Q: What does r2SCAN+rVV10 give for SnSeCNF in Pnma?
A: The volume is 20.4 Å³/atom.

As measured, MnPt3 (Pm-3m) has an ordered moment of 3.6 μB (Cu3Au type, for Mn, 77 K, atomically ordered).
Task: estimate the HSEsol result for L12 MnPt3 in Pm-3m.
Answer: density of states within about 0.4 eV of the Fermi level 0.506 states/eV per atom, spin polarisation near the Fermi level 18.37 % and largest spin moment on one atom 4.290 μB